nitrided SiO₂ on the 4H-SiC{0001} faces, interstitial H (charge 0; spin moment 1 μB; 1.1 Å into the amorphous SiO2 from the interface at the Si face (0001) of 4H-SiC; nearest its centre are H at 0.0 Å, C at 1.1 Å and H at 1.8 Å) in a stack by PBEsol on HSE06 geometries (remark: atoms' shifts narrowly missed their lab check; one small model of the interface) -> defect-induced initial-state C 1s CLS of a single atom at 1.1 Å from the centre of the defect -0.86 eV, change in Si 2p binding energy on introducing the defect (initial-state model, single atom, lower in value of 2 kinds of site 2.5 Å from the defect centre) -0.13 eV, initial-state Si 2p BE shift due to the defect for the atom with the higher of 2 distinct values 2.5 Å from its center -0.06 eV, defect-induced initial-state Si 2p CLS of a single atom at 2.6 Å from the centre of the defect -0.37 eV, defect-induced initial-state C 1s CLS of a single atom at 2.7 Å from the centre of the defect 0.63 eV, defect-induced initial-state O 1s CLS of a single atom at 2.8 Å from the centre of the defect -0.02 eV